Q: What does r2SCAN meta-GGA give for SrAl₂O₄ (strontium aluminate) (#5) (remark: signs depend on the cell's orientation)?
A: The second-harmonic coefficient (d22) is 0.06 pm/V.

Task: estimate the r2SCAN meta-GGA result for intermetallic Zr₃VRu₄ (#123).
Answer: Neel temperature 112 K and Curie Weiss temperature -65 K

Q: What does r2SCAN meta-GGA give for intermetallic CoPd₅Pt₆ (#71)?
A: The field gradient's asymmetry (Co) is 0.09.

Task: estimate the r2SCAN meta-GGA result for intermetallic LaCuAu (#187).
Answer: field gradient Vzz (La) -0.94 ×10²¹ V/m², quadrupole coupling size (La) 4.69 MHz and highest NQR line (La) 1.00 MHz

Q: What does r²SCAN + SOC give for Ga₂MgS₂Se₂ (#166)?
A: The undoped conductivity over relaxation time (a, 900 K) is 0.00015 ×10¹⁸ per Ω m s and the undoped conductivity over relaxation time (c, 900 K) is 5.2e-05 ×10¹⁸ per Ω m s.

Task: estimate the r²SCAN + SOC result for intermetallic MnCu₃ (#139).
Answer: orbital moments (spins along c, Mn) 0.011 μB and orbital moments (spins along a, Mn) 0.011 μB

Q: What does r2SCAN meta-GGA give for Sr6NiCu (P-31c)?
A: The field gradient Vzz (Sr) is -4.84 ×10²¹ V/m², the field gradient's asymmetry (Sr) is 0.30, the quadrupole coupling size (Sr) is 35.7 MHz, the highest NQR line (Sr) is 5.91 MHz, the field gradient Vzz (Cu) is 0.71 ×10²¹ V/m² and the field gradient's asymmetry (Cu) is 0.00.

Task: estimate the r²SCAN+rVV10 with HSE06 band edges result for rhombohedral GeTe(11-20) deposited on trigonal CaMg₂As₂(10-11) (remark: this method missed its lab check).
Answer: valence offset (film less substrate) -0.02 eV

Task: estimate the HSE06 + SOC result for holes in intermetallic Li₃Zn₂Sn₄ (#194).
Answer: Seebeck coefficient at 300 K (doping 1e+18 per cm³) 6 μV/K, Seebeck coefficient at 300 K (doping 1e+19 per cm³) 6 μV/K and Seebeck coefficient at 300 K (doping 1e+20 per cm³) 6 μV/K

Task: estimate the r2SCAN meta-GGA result for CaRu3B2 (P6/mmm).
Answer: bulk over shear modulus 2.68

Task: estimate the r2SCAN meta-GGA result for the Mössbauer signal from 197Au nuclei in intermetallic MgAu₂Al (#194).
Answer: quadrupole splitting (Au) -0.78 mm/s, field gradient Vzz (Au) -7.39 ×10²¹ V/m² and field gradient's asymmetry (Au) 0.00

Q: What does r²SCAN+U with HSE06's shift give for a-AlSiLaOx (Al:Si:La = 59:33:8) (remark: a learned potential made the glass)?
A: The computed Tauc gap is 6.229 eV and the refractive index at 633 nm is 1.639.

Task: estimate the r²SCAN + SOC result for intermetallic La₂CoNi₃ (#166).
Answer: magnetic anisotropy constant 0.14 MJ/m³ and magnetic anisotropy energy 0.083 meV per magnetic atom

Q: What does r²SCAN with independent particles and G0W0's gap give for YVO₄ (yttrium orthovanadate) (#141) (geometry optimized with r2SCAN)?
A: The electronic permittivity is 3.95.

Q: What does r²SCAN+rVV10 and r²SCAN give for Sr₃As₂ (strontium arsenide) (#62)?
A: The hole polaron mass is 1.4 m_e.

Q: What does r²SCAN + SOC give for intermetallic MnPd₅Zn₂ (#139)?
A: The orbital moments (spins along c, Mn) is 0.014 μB and the orbital moments (spins along a, Mn) is 0.014 μB.